Calculated properties

Crystal	Space group	Method	Density of states within about 0.4 eV of the Fermi level [states/eV per atom]
TaMo2Si3C6	P3m1	DFT-LDA	0.333